Q: What does scalar-relativistic r²SCAN give for an isolated pair of neutral Ne and Si atoms (lowest electronic state found, classical scattering by the repulsive part of the potential, Si striking Ne at rest, by laboratory energy) (remark: not checked against measurements)?
A: The nuclear stopping cross section (at 239 eV) is 256 eV Å², the nuclear stopping cross section (at 718 eV) is 444 eV Å², the nuclear stopping cross section (at 2392 eV) is 604 eV Å² and the nuclear stopping cross section (at 7175 eV) is 722 eV Å².

Task: estimate the scalar-relativistic r²SCAN result for an isolated pair of neutral Ne and Tc atoms (lowest electronic state found, classical scattering by the repulsive part of the potential, Tc striking Ne at rest, by laboratory energy) (remark: not checked against measurements).
Answer: nuclear stopping cross section (at 585 eV) 518 eV Å², nuclear stopping cross section (at 1756 eV) 885 eV Å², nuclear stopping cross section (at 5852 eV) 1510 eV Å² and nuclear stopping cross section (at 17555 eV) 2110 eV Å²

Q: What does scalar-relativistic r²SCAN give for an isolated neutral Fe–Re atom pair (lowest-lying state found, classical elastic scattering, repulsive part of the interaction, Fe initially at rest, vs. Re lab kinetic energy) (remark: not checked against measurements)?
A: The nuclear stopping cross section (at 433 eV) is 597 eV Å², the nuclear stopping cross section (at 1300 eV) is 1200 eV Å², the nuclear stopping cross section (at 4334 eV) is 2370 eV Å² and the nuclear stopping cross section (at 13003 eV) is 3980 eV Å².

Q: What does scalar-relativistic r²SCAN give for an isolated pair of neutral He and F atoms (lowest electronic state found, classical scattering by the repulsive part of the potential, He striking F at rest, by laboratory energy) (remark: not checked against measurements)?
A: The nuclear stopping cross section (at 121 eV) is 20.7 eV Å², the nuclear stopping cross section (at 363 eV) is 28.4 eV Å², the nuclear stopping cross section (at 1211 eV) is 31.7 eV Å² and the nuclear stopping cross section (at 3632 eV) is 25.5 eV Å².

Task: estimate the scalar-relativistic r²SCAN result for an isolated pair of neutral Rb and Mo atoms (lowest electronic state found, classical scattering by the repulsive part of the potential, Mo striking Rb at rest, by laboratory energy) (remark: not checked against measurements).
Answer: nuclear stopping cross section (at 212 eV) 518 eV Å², nuclear stopping cross section (at 637 eV) 975 eV Å², nuclear stopping cross section (at 2123 eV) 1740 eV Å² and nuclear stopping cross section (at 6368 eV) 2710 eV Å²

Task: estimate the scalar-relativistic r²SCAN result for an isolated neutral Re–Au atom pair (lowest-lying state found, classical elastic scattering, repulsive part of the interaction, Au initially at rest, vs. Re lab kinetic energy) (remark: not checked against measurements).
Answer: nuclear stopping cross section (at 195 eV) 537 eV Å², nuclear stopping cross section (at 584 eV) 1080 eV Å², nuclear stopping cross section (at 1945 eV) 2180 eV Å² and nuclear stopping cross section (at 5836 eV) 3840 eV Å²

Task: estimate the scalar-relativistic r²SCAN result for a pair of neutral Mg atoms in vacuum (lowest electronic state found, classical scattering by the repulsive part of the potential, Mg striking Mg at rest, by laboratory energy) (remark: not checked against measurements).
Answer: nuclear stopping cross section (at 200 eV) 239 eV Å², nuclear stopping cross section (at 600 eV) 398 eV Å², nuclear stopping cross section (at 2000 eV) 533 eV Å² and nuclear stopping cross section (at 6000 eV) 635 eV Å²

Q: What does scalar-relativistic r²SCAN give for an isolated neutral Ga–Se atom pair (lowest-lying state found, classical elastic scattering, repulsive part of the interaction, Se initially at rest, vs. Ga lab kinetic energy) (remark: not checked against measurements)?
A: The nuclear stopping cross section (at 188 eV) is 354 eV Å², the nuclear stopping cross section (at 565 eV) is 670 eV Å², the nuclear stopping cross section (at 1883 eV) is 1260 eV Å² and the nuclear stopping cross section (at 5649 eV) is 1950 eV Å².

Q: What does scalar-relativistic r²SCAN give for an isolated neutral C–O atom pair (lowest-lying state found, classical elastic scattering, repulsive part of the interaction, O initially at rest, vs. C lab kinetic energy) (remark: not checked against measurements)?
A: The nuclear stopping cross section (at 175 eV) is 94.5 eV Å², the nuclear stopping cross section (at 525 eV) is 160 eV Å², the nuclear stopping cross section (at 1751 eV) is 197 eV Å² and the nuclear stopping cross section (at 5252 eV) is 195 eV Å².

Task: estimate the scalar-relativistic r²SCAN result for an isolated neutral Na–Ti atom pair (lowest-lying state found, classical elastic scattering, repulsive part of the interaction, Na initially at rest, vs. Ti lab kinetic energy) (remark: not checked against measurements).
Answer: nuclear stopping cross section (at 308 eV) 390 eV Å², nuclear stopping cross section (at 925 eV) 606 eV Å², nuclear stopping cross section (at 3082 eV) 932 eV Å² and nuclear stopping cross section (at 9246 eV) 1210 eV Å²

Task: estimate the scalar-relativistic r²SCAN result for an isolated neutral P–Y atom pair (lowest-lying state found, classical elastic scattering, repulsive part of the interaction, Y initially at rest, vs. P lab kinetic energy) (remark: not checked against measurements).
Answer: nuclear stopping cross section (at 135 eV) 205 eV Å², nuclear stopping cross section (at 405 eV) 363 eV Å², nuclear stopping cross section (at 1348 eV) 575 eV Å² and nuclear stopping cross section (at 4045 eV) 819 eV Å²

Q: What does scalar-relativistic r²SCAN give for an isolated neutral P–Hg atom pair (lowest-lying state found, classical elastic scattering, repulsive part of the interaction, Hg initially at rest, vs. P lab kinetic energy) (remark: not checked against measurements)?
A: The nuclear stopping cross section (at 115 eV) is 111 eV Å², the nuclear stopping cross section (at 346 eV) is 209 eV Å², the nuclear stopping cross section (at 1154 eV) is 374 eV Å² and the nuclear stopping cross section (at 3463 eV) is 567 eV Å².

Task: estimate the scalar-relativistic r²SCAN result for an isolated neutral Xe–Pb atom pair (lowest-lying state found, classical elastic scattering, repulsive part of the interaction, Xe initially at rest, vs. Pb lab kinetic energy) (remark: not checked against measurements).
Answer: nuclear stopping cross section (at 258 eV) 794 eV Å², nuclear stopping cross section (at 773 eV) 1520 eV Å², nuclear stopping cross section (at 2578 eV) 2920 eV Å² and nuclear stopping cross section (at 7734 eV) 4860 eV Å²

Q: What does scalar-relativistic r²SCAN give for an isolated neutral Zr–Sb atom pair (lowest-lying state found, classical elastic scattering, repulsive part of the interaction, Sb initially at rest, vs. Zr lab kinetic energy) (remark: not checked against measurements)?
A: The nuclear stopping cross section (at 175 eV) is 470 eV Å², the nuclear stopping cross section (at 525 eV) is 876 eV Å², the nuclear stopping cross section (at 1749 eV) is 1610 eV Å² and the nuclear stopping cross section (at 5248 eV) is 2580 eV Å².

Q: What does scalar-relativistic r²SCAN give for an isolated neutral Ta–Bi atom pair (lowest-lying state found, classical elastic scattering, repulsive part of the interaction, Ta initially at rest, vs. Bi lab kinetic energy) (remark: not checked against measurements)?
A: The nuclear stopping cross section (at 215 eV) is 651 eV Å², the nuclear stopping cross section (at 646 eV) is 1270 eV Å², the nuclear stopping cross section (at 2155 eV) is 2470 eV Å² and the nuclear stopping cross section (at 6465 eV) is 4310 eV Å².

Q: What does scalar-relativistic r²SCAN give for an isolated neutral Ti–Br atom pair (lowest-lying state found, classical elastic scattering, repulsive part of the interaction, Br initially at rest, vs. Ti lab kinetic energy) (remark: not checked against measurements)?
A: The nuclear stopping cross section (at 160 eV) is 302 eV Å², the nuclear stopping cross section (at 480 eV) is 546 eV Å², the nuclear stopping cross section (at 1599 eV) is 906 eV Å² and the nuclear stopping cross section (at 4797 eV) is 1340 eV Å².

Task: estimate the scalar-relativistic r²SCAN result for a pair of neutral Ge atoms in vacuum (lowest electronic state found, classical scattering by the repulsive part of the potential, Ge striking Ge at rest, by laboratory energy) (remark: not checked against measurements).
Answer: nuclear stopping cross section (at 200 eV) 366 eV Å², nuclear stopping cross section (at 600 eV) 702 eV Å², nuclear stopping cross section (at 2000 eV) 1320 eV Å² and nuclear stopping cross section (at 6000 eV) 2040 eV Å²

Task: estimate the scalar-relativistic r²SCAN result for an isolated neutral Mg–Au atom pair (lowest-lying state found, classical elastic scattering, repulsive part of the interaction, Mg initially at rest, vs. Au lab kinetic energy) (remark: not checked against measurements).
Answer: nuclear stopping cross section (at 910 eV) 700 eV Å², nuclear stopping cross section (at 2731 eV) 1270 eV Å², nuclear stopping cross section (at 9104 eV) 2190 eV Å² and nuclear stopping cross section (at 27312 eV) 3290 eV Å²

Q: What does scalar-relativistic r²SCAN give for an isolated pair of neutral Cr and Zn atoms (lowest electronic state found, classical scattering by the repulsive part of the potential, Cr striking Zn at rest, by laboratory energy) (remark: not checked against measurements)?
A: The nuclear stopping cross section (at 180 eV) is 309 eV Å², the nuclear stopping cross section (at 539 eV) is 550 eV Å², the nuclear stopping cross section (at 1795 eV) is 952 eV Å² and the nuclear stopping cross section (at 5386 eV) is 1490 eV Å².

Q: What does scalar-relativistic r²SCAN give for an isolated neutral Cu–Hg atom pair (lowest-lying state found, classical elastic scattering, repulsive part of the interaction, Hg initially at rest, vs. Cu lab kinetic energy) (remark: not checked against measurements)?
A: The nuclear stopping cross section (at 132 eV) is 225 eV Å², the nuclear stopping cross section (at 395 eV) is 432 eV Å², the nuclear stopping cross section (at 1317 eV) is 809 eV Å² and the nuclear stopping cross section (at 3950 eV) is 1360 eV Å².

Task: estimate the scalar-relativistic r²SCAN result for an isolated pair of neutral Na and Hg atoms (lowest electronic state found, classical scattering by the repulsive part of the potential, Hg striking Na at rest, by laboratory energy) (remark: not checked against measurements).
Answer: nuclear stopping cross section (at 973 eV) 703 eV Å², nuclear stopping cross section (at 2918 eV) 1250 eV Å², nuclear stopping cross section (at 9725 eV) 2140 eV Å² and nuclear stopping cross section (at 29176 eV) 3190 eV Å²

Q: What does scalar-relativistic r²SCAN give for an isolated pair of neutral Sr and W atoms (lowest electronic state found, classical scattering by the repulsive part of the potential, Sr striking W at rest, by laboratory energy) (remark: not checked against measurements)?
A: The nuclear stopping cross section (at 148 eV) is 325 eV Å², the nuclear stopping cross section (at 443 eV) is 629 eV Å², the nuclear stopping cross section (at 1477 eV) is 1190 eV Å² and the nuclear stopping cross section (at 4430 eV) is 1980 eV Å².

Task: estimate the scalar-relativistic r²SCAN result for an isolated neutral Li–Bi atom pair (lowest-lying state found, classical elastic scattering, repulsive part of the interaction, Li initially at rest, vs. Bi lab kinetic energy) (remark: not checked against measurements).
Answer: nuclear stopping cross section (at 3111 eV) 483 eV Å², nuclear stopping cross section (at 9334 eV) 777 eV Å², nuclear stopping cross section (at 31112 eV) 1130 eV Å² and nuclear stopping cross section (at 93337 eV) 1420 eV Å²

Q: What does scalar-relativistic r²SCAN give for an isolated neutral Zn–In atom pair (lowest-lying state found, classical elastic scattering, repulsive part of the interaction, Zn initially at rest, vs. In lab kinetic energy) (remark: not checked against measurements)?
A: The nuclear stopping cross section (at 276 eV) is 564 eV Å², the nuclear stopping cross section (at 827 eV) is 1090 eV Å², the nuclear stopping cross section (at 2756 eV) is 1960 eV Å² and the nuclear stopping cross section (at 8268 eV) is 3120 eV Å².